{"compound": "InRu2Ge", "space_group": "No. 123", "method": "DFT-r2SCAN", "remark": "metallic, and in good metals electrons carry most of the heat", "B/G": 2.78, "longitudinal speed of sound [km/s]": 5.23, "transverse sound velocity [km/s]": 2.58, "vm [km/s]": 2.90, "TD [K]": 350, "theoretical minimum κL [W/m-K]": 0.95}